DFT results

When an O atom (bonded to 1 In, 2 Ga and 1 Zn at 1.88 to 2.27 Å) in low-density amorphous InGaZnO₄ (4.75 g/cm³) (pristine, quenched model 5) is calculated with HSE06 on r2SCAN geometries (remark: such values missed their lab check; a learned potential made the glass), the nuclear quadrupole coupling constant C_Q of ¹⁷O is -3.24 MHz.
When an O atom (bonded to 2 In and 1 Zn; 2.61 Å from the defect) at interstitial H (charge +1; as a hydroxyl; nearest metals Zn at 2.5 Å, Zn at 2.5 Å, Zn at 2.5 Å, Ga at 3.2 Å and Ga at 3.2 Å) in a-In–Ga–Zn–O with cation ratio In:Ga:Zn = 1:2:1 is calculated with HSE06 on r2SCAN geometries (remark: such values missed their lab check; a learned potential made the glass), the nuclear quadrupole coupling constant C_Q of ¹⁷O is 5.95 MHz.